Calculated properties

Formula, Symmetry, System, Theory, Remark, Result
ScNi2Au, P4/mmm, -, MS0, doubtful, N(E) within ~0.4 eV of E_F 0.294 states/eV per atom
hexagonal Sb₂Te, -, "cobalt replacing antimony (CoSb) (site 3 of 3), on 1 of 24 sublattice sites", DFT (LDA), -, N(E) within ~0.4 eV of E_F 0.349 states/eV per atom
antifluorite K₂IrBr₆, -, "neutral iridium vacancy (VIr), simulation box of 36 atoms", DFT-HSE06, -, N(E) within ~0.4 eV of E_F 0.883 states/eV per atom
Si2 Ta1 Ti1 V2, "P4mm, no. 99", -, optB86b-vdW, -, N(E) within ~0.4 eV of E_F 0.509 states/eV per atom
nine-layer rhombohedral BaRuO₃, -, "hydrogen replacing oxygen (HO) (site 1 of 2), on 1 of 18 sublattice sites", DFT-PBEsol, -, N(E) within ~0.4 eV of E_F 0.563 states/eV per atom
RhZn2Al6, P31m, "neutral Al vacancy (13-fold site), 27-atom cell", HISS, -, N(E) within ~0.4 eV of E_F 0.287 states/eV per atom
Au3 Sr1 Zn2, "P6/mmm, no. 191", -, r²SCAN+SOC, -, N(E) within ~0.4 eV of E_F 0.378 states/eV per atom
Hf4 N6 Ti1 Zr1, "P3, no. 143", "neutral zirconium on the hafnium site (ZrHf) (site 2 of 2), simulation box of 36 atoms", vdW-DF2, -, N(E) within ~0.4 eV of E_F 0.293 states/eV per atom
Ru7Ni3, P-6m2, "Co substituting for Ru (site 2 of 4), 14.3% Co", DFT-HSE06, doubtful: the cell isn't fully relaxed, N(E) within ~0.4 eV of E_F 0.578 states/eV per atom; spin polarization near E_F -13.25 %; total magnetic moment per cell 6.382 Bohr magnetons; max. atomic spin moment m_s 2.225 Bohr magnetons
Al4 Gd1 Ge2 Ni1, "R-3m, no. 166", -, DFT-HSE06, -, N(E) within ~0.4 eV of E_F 0.182 states/eV per atom; max. atomic spin moment m_s 7.090 Bohr magnetons
Ag1 Ca4 Mg1, "P4/mmm, no. 123", "lithium replacing silver (LiAg), on 1 of 4 sublattice sites", DFT-PBEsol, -, N(E) within ~0.4 eV of E_F 0.931 states/eV per atom
Mo1 Nb2 Se8 W1, "P3m1, no. 156", -, rMS-RPBEl, -, N(E) within ~0.4 eV of E_F 0.385 states/eV per atom
Ru1 Zr5, "C2/m, no. 12", "titanium replacing zirconium (TiZr) (13-fold site), on 1 of 30 sublattice sites", DFT-PBEsol, -, N(E) within ~0.4 eV of E_F 1.159 states/eV per atom
C2 In2 V1 Zr3, "P3m1, no. 156", "phosphorus replacing carbon (P_C) (next to 3 V and 3 Zr), on 1 of 8 sublattice sites", HISS, "doubtful: the cells may be in different spin or electronic states, so their differences needn't come from the stated change", N(E) within ~0.4 eV of E_F 0.232 states/eV per atom; total magnetic moment per cell 5.203 Bohr magnetons
Ge3 Pt1 Te4 Y8, "R-3m, no. 166", -, optB88-vdW, -, N(E) within ~0.4 eV of E_F 0.439 states/eV per atom
Cu2Ni3Ge2, R-3m, "neutral C interstitial, 28-atom cell", DFT-PBEsol, -, N(E) within ~0.4 eV of E_F 0.441 states/eV per atom